Compound; Symmetry; Case; Method; Result
ordered Cd0.5Zn0.5S; R3m, no. 160; (11-20) surface plane, 11.8 Å thick layer; DFT (r2SCAN); "avg. NN distance r_NN 2.354 Å; slab thickness d between the centres of the outermost atoms 10.64 Å; shortest interatomic distance 2.259 Å"
PtNi3; C2/c, no. 15; (001) surface plane, 5.5 Å thick layer; DFT-PBE; "avg. NN distance r_NN 2.487 Å; slab thickness d between the centres of the outermost atoms 3.750 Å; shortest interatomic distance 2.454 Å"
TaP4; P4/mmm, no. 123; (101) surface plane, 10.8 Å thick layer; DFT-PBEsol; "avg. NN distance r_NN 2.254 Å; slab thickness d between the centres of the outermost atoms 9.086 Å; shortest interatomic distance 2.126 Å"
chalcopyrite LiInSe2; I-42d; (110) surface, 8.4 Å film; DFT-PBEsol; "avg. NN distance r_NN 2.507 Å; slab thickness d between the centres of the outermost atoms 6.943 Å; shortest interatomic distance 2.450 Å"
TiSi; P63/mmc, no. 194; (10-10) surface plane, 11.8 Å thick layer; DFT-PBEsol; "avg. NN distance r_NN 2.512 Å; slab thickness d between the centres of the outermost atoms 10.04 Å; shortest interatomic distance 2.479 Å"
PbSnNF; Pmm2, no. 25; nanosheet, thickness 1 layer; rev-vdW-DF2; "avg. NN distance r_NN 2.305 Å; thickness excluding van der Waals radii 2.539 Å; lattice parameter a 3.673 Å; b-axis length 4.148 Å"
B2 KCl; Pm-3m, no. 221; (110) surface plane, 10.9 Å thick layer; DFT-PBE; "avg. NN distance r_NN 3.280 Å; slab thickness d between the centres of the outermost atoms 8.140 Å; shortest interatomic distance 3.259 Å"
L12 Ni3Pd; Pm-3m, no. 221; (111) surface plane, 4.2 Å thick layer; DFT-PBE; "avg. NN distance r_NN 2.476 Å; slab thickness d between the centres of the outermost atoms 2.344 Å; shortest interatomic distance 2.440 Å"
ordered In0.5Ga0.25Al0.25N; P3m1, no. 156; (11-20) surface plane, 6.7 Å thick layer; DFT-PBE; "avg. NN distance r_NN 1.937 Å; slab thickness d between the centres of the outermost atoms 5.409 Å; shortest interatomic distance 1.813 Å"
NaAgCo2O4; C2/m; (010) surface, 5.7 Å film; DFT-PBEsol; "avg. NN distance r_NN 1.970 Å; slab thickness d between the centres of the outermost atoms 5.425 Å; shortest interatomic distance 1.819 Å"
CuAl; -; (110) surface slab, ~10 Å thick, outermost Al replaced by Sn; DFT-PBE; "avg. NN distance r_NN 2.592 Å; thickness excluding van der Waals radii 9.104 Å; d_NN between a substituted site and the rest of the film 2.739 Å"
CaMg2Bi2; P-3m1, no. 164; (0001) surface plane, 7.6 Å thick layer; DFT-PBEsol; "avg. NN distance r_NN 2.914 Å; slab thickness d between the centres of the outermost atoms 5.107 Å; shortest interatomic distance 2.809 Å"
wurtzite MgO; P63mc, no. 186; (10-10) surface plane, 11.5 Å thick layer; DFT-PBE; "avg. NN distance r_NN 1.945 Å; slab thickness d between the centres of the outermost atoms 9.410 Å; shortest interatomic distance 1.890 Å"
B3As2Sb; P3m1, no. 156; (11-20) surface plane, 5.2 Å thick layer; DFT (r2SCAN); "avg. NN distance r_NN 2.076 Å; slab thickness d between the centres of the outermost atoms 4.254 Å; shortest interatomic distance 2.024 Å"
BiSbSTe2; R3m, no. 160; nanosheet, 3-layer; PBE+D3(BJ); "avg. NN distance r_NN 2.932 Å; thickness excluding van der Waals radii 26.56 Å; average interlayer spacing 9.685 Å"
TaSnS4; P2/m, no. 10; nanosheet, thickness 1 layer; PBE+D3(BJ); "avg. NN distance r_NN 2.493 Å; thickness excluding van der Waals radii 2.905 Å; lattice parameter a 3.506 Å; b-axis length 6.470 Å"